First-principles data

gaseous WSF3⁻, singlet, anion of: trifluorosulfidotungsten by ωB97X-D3(BJ) => tungsten–sulfur distance 2.144 Å, shortest W–F bond length (central atom to ligand) 1.875 Å, longest W–F distance from the central atom to a ligand 1.947 Å, min ∠F-W-F 84 deg, maximum bond angle θ(F-W-F) 154 deg, smallest F–W–S bond angle 100 deg